First-principles data

At the r²SCAN level, Cu2GeS3 (space group Imm2) (-0.75% uniaxial strain along [010]) shows a d_max from Cu to its first coordination shell of 2.298 Å and a mean strain normal to the load axis of 0.209 %.

At the PBEsol level, CuSn4 (space group Ccce) (-2% uniaxial strain along [010]) shows a d_max from Cu to its first coordination shell of 2.775 Å and a mean strain normal to the load axis of 0.622 %.

At the HSE06 level, CuSnF6 (space group P-1) shows a d_max from Cu to its first coordination shell of 1.936 Å.

According to r2SCAN+D3(BJ), CuAlCOCl4 (space group P-1) has a d_max from Cu to its first coordination shell of 1.801 Å.

At the r²SCAN level, Cu3Ni3Sn2 (space group Fmmm) (-1.5% biaxial strain in the (100) plane) shows a d_max from Cu to its first coordination shell of 2.659 Å and a strain perpendicular to the (100) plane of 1.912 %.

At the r²SCAN level, Cu2ZnSiS4 (space group Pc) (+2.4% biaxial strain in the (100) plane) shows a d_max from Cu to its first coordination shell of 2.361 Å and a strain perpendicular to the (100) plane of -2.139 %.

According to r²SCAN, Ba2CuO3 (space group Immm) (-1% uniaxial strain along [001]) has a d_max from Cu to its first coordination shell of 2.064 Å and a mean strain normal to the load axis of 0.312 %.

At the r²SCAN level, Cu2SnS3 (space group Imm2) (at 3 GPa) shows a d_max from Cu to its first coordination shell of 2.292 Å and a ΔV/V0 of -3.604 %.

According to r2SCAN+D3(BJ), orthorhombic CuGeO3 (space group Pmma) (-1% biaxial strain in the (001) plane) (remark: not the ground state) has a d_max from Cu to its first coordination shell of 1.927 Å and a strain perpendicular to the (001) plane of 1.014 %.

According to HSE06, CuGeF6 (space group P-1) has a d_max from Cu to its first coordination shell of 1.938 Å.

At the r²SCAN level, YCuSnSe2S (space group Cc) (-1.2% biaxial strain in the (100) plane) shows a d_max from Cu to its first coordination shell of 2.648 Å and a strain perpendicular to the (100) plane of 0.667 %.